DFT results

When an interstitial N2 molecule in a-InGaO with In:Ga = 1:5 (at a site beside a void where it rests at charge 0 as an N2 molecule, with N bonded to no metal, and N bonded to no metal, Fermi level at the conduction band minimum, against N2 gas) is calculated with HSE06 (relaxed in HSE06) (remark: a learned potential made the glass; not checked against measurements; without dispersion; one site in one model), the E^f (q = 0) is 1.54 eV.